Relaxed structures from a DFT study of these cases:
- C on O's site with added H near the interface of amorphous Al2O3 on amorphous InGaZn4O7
- C on O's site near the interface of amorphous Al2O3 on amorphous InGaZn4O7

They can include metastable forms and reference structures, such as a clean host or a free molecule. Learned potentials proposed many of the starting structures, and made any amorphous part.

A periodic cell (Al52CGa11HIn11O154Zn44, charge +3), relaxed in r2SCAN:
274
Lattice="11 0 0 0 11 0 0 0 25.5228" pbc="T T T"
O 2.208 0.329 0.007
Al 3.649 1.362 0.026
Zn 3.587 4.383 0.058
Zn 0.564 1.318 0.178
O 5.533 3.895 0.168
O 8.583 7.763 0.197
Zn 2.312 6.929 0.323
Al 10.695 4.577 0.355
Zn 10.542 7.904 0.429
Zn 5.108 8.651 0.386
Ga 6.668 0.503 0.515
O 7.026 9.735 0.602
In 7.574 5.829 0.66
O 3.225 8.827 0.794
Zn 8.631 2.321 1.395
O 6.02 7.206 1.442
O 2.992 5.587 1.45
O 3.965 1.884 1.691
O 10.42 1.546 1.815
O 7.758 3.985 2.043
O 6.895 1.357 2.13
O 0.852 7.601 2.101
In 7.737 8.451 2.141
In 5.721 3.18 2.245
O 10.835 4.462 2.152
Zn 4.471 6.507 2.363
Zn 1.337 5.703 2.549
O 8.692 6.602 2.604
Zn 2.352 8.861 2.595
Zn 10.634 10.884 2.751
Ga 3.034 0.933 2.979
O 9.514 9.339 3.026
O 1.637 10.661 2.991
Zn 0.311 2.759 3.157
O 4.878 4.853 3.294
Zn 10.454 7.633 3.49
In 8.926 4.788 3.619
O 3.773 7.873 3.618
O 6.937 9.563 3.702
Zn 6.305 0.592 3.829
O 2.136 2.376 3.8
O 4.369 10.951 3.785
O 5.463 2.467 4.364
O 1.914 5.428 4.431
Zn 5.211 8.96 4.397
In 3.414 3.822 4.569
O 10.16 3.341 4.703
Ga 8.639 9.98 4.669
O 10.266 0.154 4.806
Zn 5.736 5.729 4.8
O 0.945 8.384 4.842
Zn 1.074 10.344 4.97
O 9.925 6.332 5.058
Zn 2.602 7.238 5.055
O 7.548 4.973 5.266
O 7.634 0.407 5.397
Zn 4.217 0.513 5.636
O 6.359 7.356 5.558
In 0.337 4.802 5.723
Zn 9.364 1.547 5.919
Ga 8.137 6.819 5.883
O 4.596 4.638 6.034
O 8.895 8.652 5.964
In 6.404 3.207 6.131
O 2.367 0.154 6.18
O 4.915 9.701 6.201
O 1.716 3.488 6.632
In 10.808 7.961 6.555
O 3.226 7.597 6.847
Zn 1.364 1.573 6.899
Zn 6.529 10.729 6.857
O 5.317 1.406 7.016
Zn 5.274 8.027 7.142
O 8.145 2.469 7.166
Zn 2.83 9.512 7.326
O 0.5 6.119 7.43
O 10.607 1.385 7.636
O 8.627 6.725 7.742
O 0.851 9.246 7.759
Zn 4.543 5.046 7.906
O 6.135 3.984 8.165
Zn 2.229 6.753 8.248
O 6.651 9.531 8.38
Zn 4.085 1.103 8.464
Ga 1.833 3.71 8.474
O 5.521 6.662 8.5
Zn 9.588 2.818 8.558
Zn 0.002 10.738 8.586
Zn 6.853 2.305 8.744
Zn 7.221 5.544 8.69
O 2.405 1.979 8.85
Zn 10.157 5.691 8.903
In 8.273 8.425 8.977
O 3.801 10.201 8.956
O 2.992 4.982 9.065
O 0.244 3.916 9.373
O 8.656 4.459 9.433
O 9.383 10.073 9.616
O 5.572 1.292 9.84
O 2.461 7.488 9.971
Zn 5.623 10.153 9.967
O 8.367 2.036 10.121
O 10.46 7.033 10.293
Zn 5.508 7.337 10.25
O 1.055 10.823 10.311
O 7.461 7.122 10.419
In 2.751 9.487 10.63
Ga 8.383 0.291 10.695
In 1.904 1.605 10.904
Zn 3.493 4.923 11.026
Ga 8.307 3.691 11.13
Ga 1.099 7.106 11.121
O 6.225 4.057 11.157
Zn 0.203 4.35 11.313
O 4.671 8.65 11.283
Zn 10.628 9.758 11.289
Ga 4.874 1.849 11.39
O 3.445 2.994 11.43
O 6.976 10.383 11.367
C 5.508 5.027 11.598
Zn 8.95 6.959 11.685
O 3.592 0.329 11.796
O 9.426 4.958 11.933
O 1.23 8.718 12.023
O 9.561 0.237 12.119
O 0.476 2.576 12.056
O 1.591 5.564 12.094
O 9.405 8.65 12.578
Ga 10.046 1.762 12.946
O 8.392 2.691 12.888
Zn 7.829 9.712 13.009
Zn 6.526 5.658 13.148
Zn 4.876 8.174 13.079
O 5.507 1.65 13.2
Al 4.015 0.477 13.514
Zn 0.035 8.679 13.637
O 8.081 6.381 13.848
Zn 9.573 5.258 13.889
Al 1.443 5.522 14.027
O 3.313 7.398 14.088
O 6.455 8.457 14.135
Ga 7.079 2.424 14.167
Zn 1.474 2.635 14.198
Zn 4.296 3.173 14.151
O 2.793 4.367 14.25
O 0.168 6.842 14.196
O 3.06 1.582 14.346
O 10.99 1.345 14.411
O 6.21 4.107 14.374
O 0.065 4.214 14.379
O 4.259 9.935 14.364
O 7.248 10.795 14.594
O 1.316 9.719 14.73
H 3.72 6.763 14.775
Al 2.86 8.907 15.024
Al 7.605 7.493 15.171
Al 5.867 9.881 15.311
Al 0.391 0.065 15.504
O 7.881 1.982 15.789
O 9.152 7.926 15.919
O 9.754 10.48 15.931
Al 8.191 0.268 16.006
O 1.447 5.712 15.976
O 4.242 5.774 15.983
Al 10.99 6.904 16.003
Al 5.89 4.829 16.103
O 4.639 3.29 16.195
Al 0.08 4.158 16.227
Al 2.968 4.418 16.174
O 6.689 6.475 16.24
O 1.621 3.169 16.271
O 5.38 0.202 16.569
O 9.976 5.59 16.559
O 3.17 8.366 16.635
O 6.513 8.947 16.686
O 0.964 0.509 17.019
O 7.406 4.258 16.988
O 0.397 8.304 17.05
Al 9.803 9.104 17.04
Al 4.908 1.828 17.186
O 10.01 3.137 17.193
Al 8.077 2.673 17.504
Al 3.579 6.485 17.542
Al 1.669 1.956 17.555
Al 8.585 5.399 17.627
O 7.801 0.022 17.731
Al 6.436 7.498 17.843
O 3.092 4.753 17.945
Al 1.938 8.671 17.919
O 3.347 1.536 17.965
Al 6.157 10.302 18.027
O 6.263 2.395 18.223
O 5.087 6.514 18.475
O 7.806 6.654 18.592
O 2.444 7.196 18.667
O 9.535 9.486 18.722
O 1.172 2.941 18.932
O 2.294 10.075 18.868
O 8.939 1.933 18.962
O 5.925 8.841 19.049
Al 10.3 3.147 19.084
O 9.184 4.601 19.144
O 5.178 0.205 19.348
Al 9.017 0.194 19.266
Al 3.406 0.374 19.306
Al 2.554 4.186 19.525
Al 5.811 3.118 19.756
O 4.002 3.12 20.111
O 6.507 4.715 20.101
O 1.155 5.299 20.068
Al 5.231 5.931 20.148
O 0.771 8.444 20.114
Al 10.041 8.53 20.102
Al 8.206 5.656 20.21
O 10.726 0.289 20.284
Al 2.039 6.963 20.371
O 9.373 7.019 20.497
Al 1.231 10.175 20.453
Al 5.042 8.662 20.592
O 7.813 10.859 20.558
O 3.591 5.589 20.653
O 2.496 0.453 20.823
Al 6.168 0.379 20.934
O 10.569 3.06 20.933
O 3.319 8.348 20.995
O 5.962 2.107 21.188
O 5.885 7.192 21.205
Al 0.592 4.392 21.445
Al 10.777 1.47 21.683
O 9.565 9.215 21.673
O 5.316 10.005 21.663
Al 4.299 2.648 21.869
O 2.209 3.783 22.054
O 8.393 5.58 22.061
O 1.837 6.648 22.159
Al 9.054 7.32 22.226
Al 8.453 10.512 22.245
O 0.996 10.069 22.376
O 9.265 1.163 22.534
Al 3.305 5.35 22.537
Al 2.384 0.337 22.613
O 4.003 1.162 22.794
O 4.737 4.112 22.82
Al 2.984 8.093 22.77
O 6.864 0.34 22.97
O 1.093 1.629 22.955
O 10.806 4.825 22.985
O 7.655 7.967 23.025
Al 5.994 7.248 23.11
O 4.227 6.853 23.172
O 10.455 7.515 23.315
O 7.57 3.402 23.403
Al 8.975 4.593 23.361
Al 10.648 9.335 23.402
Al 5.09 10.57 23.402
Al 7.915 1.686 23.549
O 3.285 9.859 23.512
Al 0.826 6.364 23.679
Al 1.661 3.277 23.786
O 8.992 9.976 23.919
Al 6.06 4.237 24.006
O 2.301 5.11 24.111
O 5.778 8.89 24.109
O 6.547 5.903 24.227
O 1.945 7.883 24.24
Al 7.734 8.907 24.577
O 3.049 2.748 24.746
Al 2.144 9.579 25.036
O 5.077 0.418 25.093
O 0.417 3.161 25.123
O 9.088 4.739 25.142
O 0.32 9.567 25.117
O 8.023 1.485 25.273
O 0.367 6.143 25.451

A periodic cell (Al52CGa11HIn11O154Zn44, charge +3), relaxed in r2SCAN:
274
Lattice="11 0 0 0 11 0 0 0 25.5228" pbc="T T T"
Al 3.648 1.365 0.022
Zn 3.58 4.386 0.05
Zn 0.565 1.323 0.175
O 5.529 3.896 0.165
O 8.581 7.76 0.192
Al 10.698 4.575 0.348
Zn 2.295 6.951 0.347
Zn 10.538 7.903 0.422
Zn 5.109 8.653 0.386
Ga 6.667 0.503 0.512
O 7.023 9.734 0.597
In 7.576 5.828 0.661
O 3.227 8.839 0.793
Zn 8.629 2.324 1.391
O 2.99 5.588 1.442
O 6.022 7.205 1.436
O 3.958 1.89 1.686
O 10.42 1.551 1.807
O 7.756 3.988 2.039
O 6.892 1.362 2.123
O 10.837 4.462 2.144
O 0.862 7.604 2.09
In 7.739 8.452 2.136
In 5.716 3.183 2.241
Zn 4.469 6.511 2.354
Zn 1.337 5.7 2.546
O 8.697 6.604 2.594
Zn 2.356 8.876 2.596
Zn 10.64 10.889 2.746
Ga 3.034 0.941 2.982
O 9.518 9.344 3.012
O 1.638 10.67 2.992
Zn 0.31 2.76 3.152
O 4.874 4.857 3.284
Zn 10.46 7.642 3.481
In 8.926 4.793 3.613
O 3.778 7.882 3.606
O 6.94 9.573 3.688
Zn 6.304 0.598 3.825
O 2.134 2.384 3.797
O 4.37 10.958 3.781
O 5.46 2.473 4.358
O 1.914 5.437 4.425
Zn 5.217 8.966 4.392
In 3.412 3.83 4.565
O 10.158 3.345 4.695
Ga 8.641 9.991 4.654
O 10.267 0.163 4.797
Zn 5.733 5.737 4.787
O 0.939 8.391 4.829
O 9.926 6.336 5.047
Zn 2.598 7.252 5.037
Zn 1.071 10.352 4.982
O 7.545 4.984 5.253
O 7.64 0.418 5.384
O 6.353 7.366 5.538
Zn 4.227 0.52 5.636
In 0.334 4.809 5.714
Zn 9.369 1.564 5.904
Ga 8.129 6.83 5.87
O 8.891 8.657 5.939
O 4.597 4.647 6.023
In 6.408 3.217 6.12
O 2.375 0.173 6.175
O 4.939 9.72 6.191
In 10.797 7.964 6.543
O 1.717 3.513 6.632
O 3.226 7.632 6.821
Zn 1.382 1.593 6.907
Zn 6.549 10.741 6.855
O 5.331 1.419 7.014
Zn 5.277 8.05 7.131
O 8.145 2.478 7.151
Zn 2.812 9.531 7.335
O 0.498 6.124 7.424
O 10.614 1.419 7.623
O 8.623 6.737 7.726
O 0.823 9.29 7.711
Zn 4.554 5.063 7.89
O 6.142 4.003 8.151
Zn 2.244 6.762 8.208
O 6.663 9.541 8.377
Zn 4.095 1.12 8.457
Zn 9.588 2.829 8.548
Ga 1.843 3.746 8.472
O 5.518 6.684 8.481
Zn 10.981 10.762 8.574
Zn 6.847 2.322 8.735
Zn 7.223 5.561 8.682
O 2.422 2.012 8.828
Zn 10.164 5.685 8.895
O 3.796 10.225 8.95
In 8.28 8.421 8.983
O 3.005 5.024 9.052
O 0.281 3.933 9.422
O 8.672 4.466 9.407
O 9.367 10.092 9.606
O 5.572 1.306 9.845
O 2.413 7.574 9.9
Zn 5.61 10.146 9.952
O 8.365 2.05 10.098
O 10.399 7.074 10.247
Zn 5.482 7.34 10.24
O 1.048 10.872 10.283
O 7.438 7.111 10.408
In 2.736 9.529 10.636
Ga 8.352 0.308 10.679
In 1.887 1.651 10.874
Zn 3.536 4.963 11.009
Ga 1.053 7.17 11.031
Ga 8.326 3.709 11.11
O 6.264 4.09 11.115
O 4.652 8.655 11.275
Zn 10.599 9.806 11.278
Ga 4.853 1.848 11.389
O 3.448 3.028 11.399
Zn 0.273 4.391 11.368
O 6.952 10.393 11.356
C 5.555 5.05 11.587
Zn 8.918 6.963 11.682
O 3.561 0.35 11.788
O 9.468 4.966 11.907
O 1.656 5.678 12.043
O 1.138 8.761 11.973
O 9.541 0.265 12.086
O 0.48 2.589 12.094
O 9.357 8.651 12.593
O 8.337 2.683 12.843
Ga 9.991 1.785 12.94
Zn 7.758 9.68 12.988
Zn 4.755 8.12 13.086
O 5.465 1.653 13.22
Zn 6.566 5.616 13.166
Al 3.94 0.514 13.513
Zn 10.985 8.677 13.641
Zn 9.739 5.356 13.839
O 8.127 6.366 13.826
O 3.035 7.563 13.848
Al 1.95 6.114 13.913
O 3.298 4.828 13.972
Zn 1.299 2.624 14.133
O 6.363 8.396 14.136
O 2.949 1.719 14.195
Ga 7.078 2.415 14.167
Zn 4.302 3.153 14.154
O 0.243 6.824 14.203
O 10.889 1.265 14.402
O 10.871 3.987 14.431
O 6.241 4.091 14.427
O 4.205 9.992 14.381
H 3.889 5.388 14.577
O 7.223 10.731 14.594
O 1.262 9.719 14.742
Al 2.818 8.908 14.977
Al 7.603 7.468 15.137
Al 5.819 9.847 15.306
Al 0.327 0.03 15.516
O 7.84 1.931 15.785
O 1.784 5.832 15.821
O 9.118 7.833 15.948
Al 8.165 0.212 16.003
Al 0.233 6.772 16.026
O 9.722 10.406 15.97
Al 5.991 4.816 16.135
O 4.356 5.663 16.059
O 1.621 3.223 16.246
O 4.55 3.209 16.166
Al 10.923 3.92 16.179
O 6.734 6.462 16.25
Al 3.001 4.399 16.327
O 5.356 0.179 16.575
O 3.197 8.366 16.592
O 10.2 5.505 16.668
O 6.506 8.949 16.693
O 0.959 0.549 16.981
O 7.497 4.24 16.999
O 0.431 8.243 17.038
Al 9.808 8.994 17.033
Al 4.883 1.792 17.189
O 9.94 2.968 17.227
Al 8.048 2.599 17.529
Al 3.609 6.526 17.508
Al 1.664 1.972 17.557
Al 8.683 5.397 17.632
O 7.782 0.06 17.745
Al 6.481 7.494 17.842
Al 1.97 8.68 17.887
O 3.327 1.539 17.98
O 3.1 4.781 18.025
Al 6.153 10.291 18.027
O 6.226 2.419 18.195
O 5.106 6.542 18.473
O 7.852 6.637 18.582
O 2.472 7.216 18.654
O 9.531 9.461 18.704
O 2.281 10.084 18.846
O 1.146 2.955 18.922
O 8.864 1.935 19.064
Al 10.271 3.102 19.127
O 5.967 8.841 19.064
O 9.232 4.597 19.158
O 5.172 0.204 19.342
Al 9.002 0.176 19.27
Al 3.4 0.368 19.311
Al 2.557 4.198 19.596
Al 5.812 3.116 19.753
O 4.007 3.107 20.127
O 6.514 4.713 20.081
O 1.151 5.322 20.077
Al 5.236 5.931 20.137
O 0.773 8.442 20.116
Al 10.042 8.524 20.1
Al 8.223 5.645 20.205
O 10.722 0.287 20.27
Al 2.04 6.979 20.362
Al 1.223 10.172 20.447
O 9.386 7.009 20.503
Al 5.058 8.653 20.591
O 7.808 10.819 20.563
O 3.6 5.583 20.657
O 2.491 0.441 20.821
Al 6.172 0.367 20.933
O 10.574 3.05 20.955
O 3.329 8.346 20.988
O 5.983 2.099 21.178
O 5.892 7.181 21.204
Al 0.571 4.41 21.444
Al 10.781 1.454 21.692
O 9.572 9.21 21.672
O 5.314 9.999 21.662
Al 4.332 2.634 21.874
O 2.194 3.797 22.028
O 8.388 5.574 22.057
O 1.845 6.659 22.155
Al 9.059 7.315 22.228
Al 8.449 10.496 22.247
O 0.987 10.079 22.372
O 9.265 1.147 22.531
Al 3.306 5.35 22.533
Al 2.387 0.333 22.611
O 4.012 1.152 22.783
O 4.741 4.106 22.818
Al 2.992 8.088 22.768
O 6.863 0.334 22.968
O 1.103 1.629 22.951
O 10.796 4.838 22.986
O 7.657 7.967 23.019
Al 5.999 7.241 23.107
O 4.233 6.846 23.169
O 10.458 7.515 23.317
O 7.569 3.396 23.401
Al 8.969 4.593 23.363
Al 10.648 9.334 23.401
Al 5.092 10.564 23.401
Al 7.918 1.678 23.545
O 3.284 9.856 23.505
Al 0.834 6.368 23.679
Al 1.665 3.276 23.772
O 8.992 9.97 23.92
Al 6.061 4.234 24.008
O 2.298 5.103 24.097
O 5.778 8.884 24.106
O 6.557 5.897 24.222
O 1.953 7.881 24.242
Al 7.732 8.903 24.575
O 3.056 2.747 24.729
Al 2.145 9.581 25.031
O 5.075 0.417 25.09
O 0.422 3.163 25.111
O 9.087 4.734 25.142
O 0.322 9.565 25.114
O 8.025 1.481 25.269
O 0.368 6.143 25.447
O 2.207 0.333 25.515

A periodic cell (Al52CGa11HIn11O154Zn44, charge +4, net moment 1 μB), relaxed in r2SCAN:
274
Lattice="11 0 0 0 11 0 0 0 25.5228" pbc="T T T"
O 2.155 0.339 0.026
Al 3.596 1.367 0.028
Zn 3.556 4.367 0.097
Zn 0.524 1.357 0.166
O 5.5 3.909 0.179
Zn 2.406 6.861 0.178
O 8.57 7.799 0.233
Al 10.653 4.629 0.378
Zn 5.075 8.693 0.384
Ga 6.639 0.531 0.489
Zn 10.539 7.938 0.497
O 6.997 9.766 0.604
In 7.534 5.878 0.692
O 3.183 8.82 0.77
Zn 8.594 2.354 1.406
O 2.97 5.615 1.47
O 5.964 7.265 1.457
O 3.911 1.9 1.691
O 10.394 1.599 1.824
O 6.841 1.388 2.109
O 7.729 3.993 2.109
In 5.672 3.203 2.214
O 10.792 4.522 2.186
O 0.779 7.661 2.196
In 7.714 8.501 2.151
Zn 4.439 6.546 2.392
Zn 1.304 5.782 2.533
Zn 2.334 8.893 2.55
O 8.518 6.615 2.655
Zn 10.631 10.92 2.708
Ga 2.995 0.967 2.996
O 9.498 9.396 3.033
O 1.607 10.677 3.018
Zn 0.292 2.803 3.162
O 4.865 4.881 3.32
In 8.937 4.839 3.635
Zn 10.478 7.762 3.634
O 3.717 7.917 3.635
O 6.928 9.651 3.701
Zn 6.227 0.581 3.757
O 2.101 2.41 3.821
O 4.306 10.93 3.791
O 5.284 2.443 4.28
O 1.905 5.481 4.446
Zn 5.204 8.973 4.352
In 3.375 3.871 4.591
Ga 8.632 10.126 4.638
O 10.245 0.264 4.784
O 10.167 3.409 4.756
Zn 5.786 5.69 4.794
O 9.901 6.386 5.04
O 0.86 8.442 5.041
Zn 1.014 10.396 4.983
Zn 2.518 7.324 5.059
O 7.607 0.571 5.352
O 7.585 4.971 5.434
O 6.351 7.389 5.389
Zn 4.168 0.457 5.648
In 0.359 4.873 5.76
Ga 8.136 7.021 5.784
Zn 9.387 1.703 5.874
O 8.876 8.788 5.922
In 6.26 3.046 5.996
O 4.677 4.577 6.088
O 2.329 0.145 6.228
O 5.019 9.723 6.199
O 1.747 3.515 6.649
O 3.234 7.622 6.85
In 10.69 7.996 6.766
Zn 6.6 10.775 6.825
O 5.284 1.427 6.985
Zn 1.399 1.597 7.005
O 8.084 2.695 7.044
Zn 5.216 8.018 7.032
Zn 2.789 9.528 7.337
Zn 8.068 4.717 7.443
O 0.539 6.136 7.494
O 10.579 1.367 7.618
O 8.721 6.766 7.616
Zn 4.794 5.362 7.863
O 0.884 9.206 7.939
Zn 2.249 6.838 8.308
O 6.288 4.163 8.355
O 5.878 6.945 8.427
Zn 4.16 1.185 8.511
Ga 2.035 3.8 8.466
O 6.888 10.037 8.549
Zn 10.863 10.692 8.63
Zn 6.994 2.33 8.7
Zn 9.971 2.725 8.814
O 2.499 2.042 8.868
O 3.825 10.233 8.947
O 3.194 5.105 9
In 7.749 8.203 8.989
Zn 10.31 5.684 9.061
O 8.869 4.355 9.28
O 0.504 3.941 9.486
O 9.339 9.774 9.605
Zn 6.815 5.466 9.685
O 5.639 1.487 9.847
O 8.498 1.887 10.036
O 2.531 7.569 10.044
Zn 5.524 10.367 9.958
O 0.935 0.006 10.287
O 10.57 6.976 10.431
Ga 8.289 0.065 10.507
In 2.491 9.612 10.462
O 7.564 6.912 10.606
In 2.143 1.619 10.963
Zn 3.393 5.043 11.009
Ga 8.453 3.494 11.148
Ga 1.185 7.141 11.225
Zn 10.493 9.611 11.242
Ga 5.383 2.498 11.339
O 6.625 3.947 11.318
O 6.861 10.244 11.331
O 3.663 3.153 11.426
Zn 0.396 4.279 11.472
O 4.855 7.481 11.564
O 3.555 0.069 11.651
C 4.951 6.301 11.725
Zn 9.068 6.869 11.788
O 9.571 4.785 11.858
O 9.417 0.104 12.033
O 1.148 8.808 12.006
O 0.583 2.443 12.062
O 1.747 5.596 12.115
O 9.338 8.575 12.708
Ga 10.115 1.55 12.848
Zn 6.565 5.284 12.838
O 8.525 2.57 12.921
Zn 7.787 9.704 12.984
O 5.599 1.615 13.051
Al 4.106 0.417 13.278
Zn 4.783 7.871 13.587
O 8.081 6.145 13.686
Zn 10.995 8.697 13.677
Zn 9.662 5.068 13.841
O 3.099 1.592 13.997
Zn 4.292 3.148 14.034
Ga 7.131 2.28 14.107
Al 1.734 5.768 14.08
O 3.019 7.364 14.076
Zn 1.459 2.568 14.181
O 0.225 6.844 14.188
O 6.476 8.384 14.18
O 6.241 3.998 14.312
O 0.266 4.215 14.324
O 3.005 4.523 14.303
O 4.242 9.888 14.308
O 10.959 1.265 14.399
O 7.171 10.803 14.572
O 1.234 9.716 14.793
Al 7.671 7.285 15.001
Al 2.758 8.882 15.014
H 4.02 6.323 15.253
Al 5.817 9.873 15.326
Al 0.311 0.042 15.564
O 7.884 1.953 15.79
O 9.134 7.827 15.859
O 9.665 10.409 15.94
Al 8.139 0.235 15.988
Al 6.041 4.69 16.041
O 1.473 5.728 16.045
Al 10.926 6.856 15.969
O 4.287 5.829 16.054
O 1.826 3.109 16.154
O 4.691 3.309 16.186
Al 0.297 4.206 16.16
Al 3.083 4.349 16.194
O 6.745 6.367 16.167
O 9.933 5.45 16.412
O 5.285 0.207 16.558
O 3.116 8.357 16.641
O 6.449 8.978 16.73
O 7.434 4.104 17.038
Al 9.725 9.02 17.025
O 0.867 0.511 17.069
O 0.315 8.239 17.073
Al 4.735 1.807 17.181
O 10.656 3.07 17.303
Al 1.406 2.072 17.56
Al 7.731 2.403 17.588
Al 8.592 5.322 17.573
Al 3.507 6.526 17.615
O 7.669 0.196 17.728
Al 6.439 7.511 17.839
O 3.19 1.561 17.933
Al 1.859 8.687 17.912
O 3.124 4.77 17.955
Al 6.059 10.317 18.042
O 6.063 2.369 18.278
O 5.058 6.574 18.477
O 7.805 6.609 18.506
O 2.367 7.229 18.7
O 9.415 9.519 18.679
O 8.954 1.996 18.844
O 2.2 10.077 18.881
O 1.278 2.918 19.134
Al 10.358 3.195 19.089
O 9.241 4.629 19.097
O 5.953 8.86 19.092
O 5.05 0.192 19.347
Al 8.997 0.254 19.265
Al 3.268 0.428 19.281
Al 2.544 4.198 19.55
Al 5.719 3.16 19.808
O 6.482 4.74 20.074
O 1.126 5.323 20.09
O 0.675 8.464 20.143
Al 9.945 8.581 20.083
O 3.953 3.143 20.157
Al 8.214 5.646 20.165
Al 5.208 5.97 20.156
O 10.65 0.318 20.277
Al 1.961 6.994 20.396
O 9.271 7.071 20.461
Al 1.16 10.188 20.465
O 7.759 10.961 20.539
Al 5.001 8.692 20.601
O 3.572 5.61 20.665
O 2.415 0.466 20.836
Al 6.086 0.408 20.905
O 10.504 3.087 20.955
O 3.269 8.375 21.001
O 5.904 2.127 21.213
O 5.837 7.221 21.231
Al 0.57 4.393 21.457
Al 10.733 1.494 21.697
O 9.462 9.248 21.654
O 5.285 10.031 21.675
Al 4.229 2.675 21.911
O 8.395 5.578 22.032
O 2.187 3.812 22.101
O 1.803 6.662 22.175
Al 8.992 7.343 22.202
Al 8.389 10.562 22.241
O 0.91 10.113 22.388
O 9.219 1.194 22.541
Al 2.322 0.361 22.621
Al 3.275 5.383 22.554
O 3.942 1.18 22.813
O 4.703 4.141 22.845
Al 2.943 8.126 22.77
O 6.82 0.372 22.996
O 1.038 1.665 22.982
O 10.793 4.836 23.013
Al 5.949 7.277 23.133
O 7.62 7.952 23.064
O 4.179 6.89 23.203
O 10.4 7.54 23.285
O 7.537 3.44 23.418
Al 8.947 4.623 23.371
Al 10.584 9.357 23.417
Al 5.049 10.598 23.406
O 3.229 9.884 23.513
Al 7.874 1.722 23.554
Al 0.76 6.404 23.679
Al 1.609 3.318 23.813
O 8.941 10.003 23.914
Al 6.031 4.268 24.02
O 5.741 8.924 24.111
O 2.286 5.161 24.154
O 1.878 7.922 24.223
O 6.5 5.931 24.259
Al 7.709 8.923 24.589
O 2.996 2.764 24.762
Al 2.087 9.594 25.036
O 5.031 0.434 25.103
O 0.264 9.588 25.136
O 0.383 3.211 25.161
O 9.047 4.785 25.162
O 8.001 1.524 25.278
O 0.345 6.19 25.476
